monoclinic B$_7$N$_4$P$_3$ (Cm), sheet, 1 ML; HSE06+D3; average distance from each atom to its closest neighbor: 1.545 Å; thickness excluding van der Waals radii: 0.310 Å; unit-cell edge length a: 2.764 Å; cell parameter along the b axis: 34.37 Å
(110) cubic RbKNaSb surface (F$\bar{4}$3m), 11.5 Å slab; HSE06; average distance from each atom to its closest neighbor: 3.306 Å; separation of the film's two opposite outermost atomic planes: 9.919 Å; smallest interatomic separation: 3.181 Å
(101) tetragonal V$_2$Sn surface (I4/mmm), 6.1 Å slab; r2SCAN; average distance from each atom to its closest neighbor: 2.485 Å; separation of the film's two opposite outermost atomic planes: 4.431 Å; smallest interatomic separation: 2.403 Å
(110) tetragonal TiNb surface (P4/nmm), 9.2 Å slab; r2SCAN; average distance from each atom to its closest neighbor: 2.711 Å; separation of the film's two opposite outermost atomic planes: 6.859 Å; smallest interatomic separation: 2.699 Å
ScZrZn2 (P4/mmm), (110) surface, 6.9 Å film; r2SCAN; average distance from each atom to its closest neighbor: 2.824 Å; separation of the film's two opposite outermost atomic planes: 4.963 Å; smallest interatomic separation: 2.775 Å
(10$\bar{1}$0) hexagonal SrIn$_5$ surface (P6/mmm), 13.4 Å slab; r2SCAN; average distance from each atom to its closest neighbor: 3.113 Å; separation of the film's two opposite outermost atomic planes: 11.95 Å; smallest interatomic separation: 2.991 Å
MnPdTe$_4$, (010) film, t$_{film}$ ≈ 8 Å, surface ∥ parent {11-20}_hex, Cd replacing the outermost Mn; PBEsol; average distance from each atom to its closest neighbor: 2.639 Å; thickness excluding van der Waals radii: 6.309 Å; substituent–host nearest-neighbor distance in the film: 2.762 Å
(100) tetragonal Hf$_8$Sn surface (I4/mmm), 18.9 Å slab; PBEsol; average distance from each atom to its closest neighbor: 3.046 Å; separation of the film's two opposite outermost atomic planes: 17.11 Å; smallest interatomic separation: 2.962 Å
MoCo2Pt (I-4m2), (100) surface, 5.5 Å film; r2SCAN; average distance from each atom to its closest neighbor: 2.587 Å; separation of the film's two opposite outermost atomic planes: 3.698 Å; smallest interatomic separation: 2.525 Å
(100) tetragonal SrNbIr surface (P4/nmm), 6.8 Å slab; r2SCAN; average distance from each atom to its closest neighbor: 2.796 Å; separation of the film's two opposite outermost atomic planes: 4.941 Å; smallest interatomic separation: 2.420 Å
(100) beta-ZrSi surface (Cmcm), 7.5 Å slab; r2SCAN; average distance from each atom to its closest neighbor: 2.563 Å; separation of the film's two opposite outermost atomic planes: 6.001 Å; smallest interatomic separation: 2.412 Å
hcp Au (P63/mmc), (11-20) surface, 7.1 Å film; r2SCAN; average distance from each atom to its closest neighbor: 2.762 Å; separation of the film's two opposite outermost atomic planes: 5.551 Å; smallest interatomic separation: 2.758 Å